Simulation summary

formula  space group  functional  volume [Å3/atom]
potassium platinum nitride KPt2N  P4/mmm, No. 123  r2SCAN  22.2
ThPd2Tl intermetallic  Fm-3m, No. 225  r2SCAN  21.4